Simulation summary

Crystal, Space group, Functional, Result
C21H15FO, No. 5, r2SCAN + spin-orbit coupling, valence spin splitting 0.00 meV; conduction spin splitting 0.00 meV
ZnSrBaSe3, No. 62, r2SCAN + spin-orbit coupling, valence spin splitting 0.00 meV; valence spin splitting coefficient α 0.00 eV Å; conduction spin splitting 0.00 meV; conduction spin splitting coefficient α 0.00 eV Å
Cr2NaRb3O8, No. 164, r2SCAN + spin-orbit coupling, valence spin splitting 0.00 meV; valence spin splitting coefficient α 0.00 eV Å; conduction spin splitting 0.00 meV; conduction spin splitting coefficient α 0.00 eV Å
C19H16N4S, No. 2, r2SCAN + spin-orbit coupling, valence spin splitting 0.00 meV; valence spin splitting coefficient α 0.00 eV Å; conduction spin splitting 0.00 meV; conduction spin splitting coefficient α 0.00 eV Å
Sr2OTe, No. 63, r2SCAN + spin-orbit coupling, valence spin splitting 0.00 meV; valence spin splitting coefficient α 0.00 eV Å; conduction spin splitting 0.00 meV; conduction spin splitting coefficient α 0.00 eV Å
CeCaO2Te, No. 107, r2SCAN + spin-orbit coupling, valence spin splitting 14 meV; valence spin splitting coefficient α 0.33 eV Å; conduction spin splitting 75 meV
Cs2SiS3, C2/m, r2SCAN + spin-orbit coupling, valence spin splitting 0.00 meV; valence spin splitting coefficient α 0.00 eV Å; conduction spin splitting 0.00 meV; conduction spin splitting coefficient α 0.00 eV Å
K4OIBr, I4mm, r2SCAN + spin-orbit coupling, valence spin splitting 0.00 meV; conduction spin splitting 0.00 meV
ZrBaCl6, No. 15, r2SCAN + spin-orbit coupling, valence spin splitting 0.00 meV; valence spin splitting coefficient α 0.00 eV Å; conduction spin splitting 0.00 meV; conduction spin splitting coefficient α 0.00 eV Å
magnesium orthostannate (Mg2SnO4), No. 55, r2SCAN + spin-orbit coupling, valence spin splitting 0.00 meV; valence spin splitting coefficient α 0.00 eV Å; conduction spin splitting 0.00 meV; conduction spin splitting coefficient α 0.00 eV Å
C10H14N2O4S, No. 2, r2SCAN + spin-orbit coupling, valence spin splitting 0.00 meV; valence spin splitting coefficient α 0.00 eV Å; conduction spin splitting 0.00 meV; conduction spin splitting coefficient α 0.00 eV Å
AlLuCO, No. 186, r2SCAN + spin-orbit coupling, valence spin splitting 0.00 meV; valence spin splitting coefficient α 0.09 eV Å; conduction spin splitting 0.00 meV; conduction spin splitting coefficient α 0.10 eV Å